Simulation summary

According to r²SCAN, Y2Co2IrB6 (Cmmm) has a ħω_p (intraband, unscreened) of 2.75 eV, a smallest principal Drude plasma energy ħω_p of 2.23 eV, an energy of the lowest plasmon mode of 18.77 eV, a solar absorptance of an opaque sample of 44 %, a T_lum (film thickness 10 nm) of 21 % and a width of the energy range where the principal components of Re ε differ in sign of 0.00 eV. According to r²SCAN, Sr3Pd8Zn (R3m) has a ħω_p (intraband, unscreened) of 3.14 eV, a smallest principal Drude plasma energy ħω_p of 2.88 eV, an energy of the lowest plasmon mode of 9.07 eV, a −ε′/ε″ (633 nm) of 0.37, a solar absorptance of an opaque sample of 42 % and a T_lum (film thickness 10 nm) of 30 %. At the r²SCAN level, Pt8InGa2 (C2/m) shows a ħω_p (intraband, unscreened) of 3.91 eV, a smallest principal Drude plasma energy ħω_p of 3.50 eV, an energy of the lowest plasmon mode of 20.82 eV, a −ε′/ε″ (633 nm) of 0.32, a solar absorptance of an opaque sample of 36 % and a T_lum (film thickness 10 nm) of 23 %. According to r²SCAN, Zr3Cu4Si2 (P-62m) has a ħω_p (intraband, unscreened) of 2.12 eV, a smallest principal Drude plasma energy ħω_p of 2.01 eV, an energy of the lowest plasmon mode of 16.36 eV, a solar absorptance of an opaque sample of 47 %, a T_lum (film thickness 10 nm) of 19 % and a width of the energy range where the principal components of Re ε differ in sign of 0.00 eV. According to r²SCAN, Ca2HfTaN4 (P2/m) has a ħω_p (intraband, unscreened) of 4.41 eV, a smallest principal Drude plasma energy ħω_p of 4.06 eV, an energy of the lowest plasmon mode of 1.70 eV, a spectral width of the transmission window above the plasmon of 0.98 eV, a solar absorptance of an opaque sample of 58 % and a T_lum (film thickness 10 nm) of 88 %. At the r²SCAN level, Zr2RuRh (P4/mmm) shows a ħω_p (intraband, unscreened) of 5.10 eV, an energy of the lowest plasmon mode of 11.57 eV, a −ε′/ε″ (633 nm) of 0.01, a solar absorptance of an opaque sample of 43 %, a T_lum (film thickness 10 nm) of 31 % and a width of the energy range where the principal components of Re ε differ in sign of 0.00 eV. According to r²SCAN, WNi12Sn3 (P4/mmm) has a ħω_p (intraband, unscreened) of 2.28 eV, a smallest principal Drude plasma energy ħω_p of 1.45 eV, an energy of the lowest plasmon mode of 16.69 eV, a −ε′/ε″ (633 nm) of 0.37, a solar absorptance of an opaque sample of 37 % and a T_lum (film thickness 10 nm) of 20 %. At the r²SCAN level, NiPt2Zn8 (Immm) shows a ħω_p (intraband, unscreened) of 5.85 eV, a smallest principal Drude plasma energy ħω_p of 4.64 eV, an energy of the lowest plasmon mode of 13.73 eV, a −ε′/ε″ (633 nm) of 0.57, a solar absorptance of an opaque sample of 32 % and a T_lum (film thickness 10 nm) of 25 %.